DFT results

| compound | case | functional | remark | result |
|---|---|---|---|---|
| amorphous InGaZnO4 with a surface OH density of 6.9 nm⁻² | band of the bend of OH bonded to Ga (one mode per cell) at the reacting site after the step O-Si(SiCl3)Cl2* + H2O → O-Si(SiCl3)Cl(OH)* + HCl (earlier: Si2Cl6 binds at O-H and loses Cl as HCl; SiCl3 = trichlorosilyl), cell area 1.2 nm² | PBEsol | not checked against measurements; one small patch, and a learned potential made the glass; another conformer than in r2SCAN+rVV10; the product may have lower forms | IR intensity per cell with the field normal to the surface 4.9 km/mol |
| hydroxylated (-111) face of monoclinic-phase HfO2 with singly coordinated OH at 2.3 nm⁻² and bridging OH at 2.3 nm⁻² | band of the skeletal bend at Si bonded to C, two Cl and two O (one mode per cell) at the reacting site after the step O-H* + Si(nPr)Cl3 → O-Si(nPr)Cl2* + HCl, cell area 1.3 nm² | rev-vdW-DF2 | not checked against measurements; the product may have lower forms | IR intensity per cell with the field normal to the surface 0.1 km/mol |
| Rh(111) (clean) | band of the bend of CH bonded to two C and Rh (mixed with the C-C stretch of CH bonded to two C and Rh; the highest in wavenumber of 6 such; 2 modes per cell) at the reacting site before the step C5H5* + H* → CpH (earlier: CpH dissociates at a bond to H), cell area 1.0 nm² | rev-vdW-DF2 | not checked against measurements | IR intensity per cell with the field normal to the surface 0.0 km/mol |
| Co(0001) (clean) | band of the skeletal bend at C bonded to two C, Co and N (mixed with the skeletal bend at CH bonded to two C and Co; the 2nd highest in wavenumber of 3 such; one mode per cell) at the reacting site after the step aniline → NHPh* + H* (aniline dissociates at a bond to H), cell area 0.8 nm² | r2SCAN+rVV10 | not checked against measurements; the product may have lower forms | IR intensity per cell with the field normal to the surface 0.1 km/mol |
| bare Mo(110) | band of the in-plane vibration of H bonded to three Mo (mixed with the up-and-down vibration of H bonded to three Mo; the lower in wavenumber of 2 such; one mode per cell) at the reacting site before the step Cl* + H* → HCl (earlier: HCl dissociates at a bond to H), 1.1 nm² cell | PBEsol | not checked against measurements | IR intensity per cell with the field normal to the surface 0.5 km/mol |
| β-Si3N4(0001) (NH2: 6.0 nm⁻², NH: 6.0 nm⁻²) | band of the bend of NH bonded to two Si (the highest in wavenumber of 3 such; one mode per cell) at the reacting site after the step N-H* + HfI4 → N-HfI3* + HI, cell area 1.5 nm² | r2SCAN+rVV10 | not checked against measurements; the product may have lower forms | IR intensity per cell with the field normal to the surface 0.0 km/mol |
| α-cristobalite SiO2(101) with 4.9 single silanols per nm² | band of the O-H stretch of OH bonded to Hf and In (mixed with the O-H stretch of OH bonded to Hf; one mode per cell) at the reacting site after the step Hf-O-H* + InMe3 → Hf-O-InMe2* + CH4 (earlier: HfCl4 binds at O-H and loses Cl as HCl, then H2O replaces the grafted group's Cl with OH, releasing HCl (three times)), 1.6 nm² cell | PBEsol | not checked against measurements; noisy force constants; the product may have lower forms; rough, from few k-points | IR band intensity per simulation cell (sum over both field directions parallel to the surface) 57 km/mol |
| bare (110) facet of InP | band of the antisymmetric Mo-O stretch of O bonded to In and Mo (one mode per cell) at the reacting site after the step MoO2Cl2 → MoO2Cl* + Cl*, cell area 1.5 nm² | r2SCAN+rVV10 | not checked against measurements; the product may have lower forms | IR intensity per cell with the field normal to the surface 0.0 km/mol |
| hydroxyl-terminated hexagonal La2O3(0001) with a surface OH density of 10.0 nm⁻² | band of the antisymmetric La-O stretch of O bonded to Hf and three La (one mode per cell) at the reacting site after the step O-HfCl3* + H2O → O-HfCl2(OH)* + HCl (earlier: HfCl4 binds at O-H and loses Cl as HCl), cell area 1.2 nm² | r2SCAN+rVV10 | not checked against measurements; one of several forms of this termination; the product may have lower forms; less sure, as it couples to atoms that were held | IR intensity per cell with the field normal to the surface 0.0 km/mol |
| bare α-Al2O3(0001) | band of the Hf-Cl stretch of Cl bonded to Hf (mixed with the motion of the slab's own bonds; 2 modes per cell) at the reacting site before the step HfCl3* → HfCl2* + Cl* (earlier: HfCl4 dissociates at its bond to Cl), 1.4 nm² cell | PBEsol | not checked against measurements; other bonds also changed, which the equation doesn't show; less sure, as it couples to atoms that were held; rough, from few k-points | IR band intensity per simulation cell (sum over both field directions parallel to the surface) 69 km/mol |
| cubic (zinc-blende) ZnS(110) with H2S adsorbed two-thirds molecularly and one-third dissociatively as SH and H, at one molecule per surface Zn site | band of the wag of SH2 bonded to Zn (mixed with the rock of SH2 bonded to Zn; the lower in wavenumber of 2 such; one mode per cell) at the reacting site after the step S-H* + SiMe3(NMe2) → S-SiMe3* + HNMe2, cell area 1.2 nm² | PBEsol | not checked against measurements; the product may have lower forms | IR intensity per cell with the field normal to the surface 0.1 km/mol |
| clean (100) face of germanium with p(2×2)-ordered buckled dimers | band of the antisymmetric C-H stretch of CH3 bonded to N (2 modes per cell) at the reacting site after the step SiMe3(NMe2) → SiMe3* + NMe2*, cell area 1.3 nm² | rev-vdW-DF2 | not checked against measurements; the product may have lower forms | IR intensity per cell with the field normal to the surface 7.0 km/mol |
| Ru(0001) (clean) | band of the symmetric C-H stretch of CH2 bonded to C and S (one mode per cell) at the reacting site after the step EtSH → SEt* + H* (EtSH dissociates at a bond to H), cell area 1.0 nm² | PBEsol | not checked against measurements; the product may have lower forms | IR intensity per cell with the field normal to the surface 0.1 km/mol |
| clean Si(001)-2×1 | band of the symmetric stretch of H bonded to Ge and Si (one mode per cell) at the reacting site after the step Ge2H6(g) → Ge2H5* + H* (at the two atoms of one dimer (bare Ge and bare Ge)), 2.4 nm² cell | rev-vdW-DF2 | not checked against measurements; the product may have lower forms | IR intensity per cell with the field normal to the surface 2.9 km/mol |
| hydroxylated w-ZnO(0001) with a bridging OH density of 5.6 nm⁻² | band of the Zn-O stretch of OH bonded to Hf and Zn (mixed with the Zn-O stretch of O bonded to Hf and Zn; one mode per cell) at the reacting site after the step O-H* + HfCl4 → O-HfCl3* + HCl, cell area 1.1 nm² | r2SCAN+rVV10 | not checked against measurements; the slab has an unscreened polarization field; the product may have lower forms | IR intensity per cell with the field normal to the surface 3.3 km/mol |
| 4H-SiC(0001) surface with each topmost Si atom terminated by one OH group | band of the rock of CH3 bonded to Si (mixed with the antisymmetric Si-C stretch of CH3 bonded to Si; the 2nd highest in wavenumber of 3 such; 2 modes per cell) at the reacting site after the step O-H* + SiMe3(NMe2) → O-SiMe3* + HNMe2, cell area 1.0 nm² | rev-vdW-DF2 | not checked against measurements; an idealized termination; the product may have lower forms | IR intensity per cell with the field normal to the surface 1.8 km/mol |
| bare Ir(111) | band of the twist of CH2 bonded to two C (mixed with the bend of CH bonded to two C and Ru; wag of CH2 bonded to C and Ir; the lower in wavenumber of 2 such; one mode per cell) at the reacting site after the step Ru(EtCp)2 → C14H17Ru* + H* (Ru(EtCp)2 dissociates at a C-H bond of an ethyl's CH3), 1.0 nm² cell | PBEsol | not checked against measurements; the product may have lower forms | IR intensity per cell with the field normal to the surface 0.9 km/mol |
| Al(111) (clean) | band of the bend of CH bonded to Al and two C (mixed with the bend of CH bonded to two C; one mode per cell) at the reacting site after the step RuCp2 → Ru(C5H5)* + C5H5*, cell area 1.1 nm² | PBEsol | not checked against measurements; the product may have lower forms | IR intensity per cell with the field normal to the surface 0.0 km/mol |